Simulation summary

HSE06 on r2SCAN geometries predicts that the recoil ejection of F from the surface of hydroxylated m-HfO2(-111) (terminal OH: 2.3 nm⁻², bridging OH: 2.3 nm⁻²) with 3.1 nm⁻² F replacing OH (kick along the outward normal to the F atom, which has 2 F-Hf bonds to the surface and lies 0.81 Å below the highest atom, 1.31 nm² cell at 0 K) (remark: not checked against measurements) has an E_removal (neutral F to infinite separation, unrelaxed) of 6.80 eV.